r²SCAN run on monoclinic ordered Ba1.5Sr0.5ScTaO6 [P21/m] finished: optical dielectric constant = 4.49, wavenumber of the lowest optical phonon at the Γ point = -30 cm⁻¹, maximum zone-center phonon frequency with LO-TO splitting = 835 cm⁻¹, smallest principal static dielectric constant = 40.8